DFT results

Q: What does r2SCAN give for Ag$_2$CdSiSeTe$_3$ (space group #39) (ordered, space group Cm, 42% unlike pairs)?
A: The calculated E$_g$ is 0.52 eV.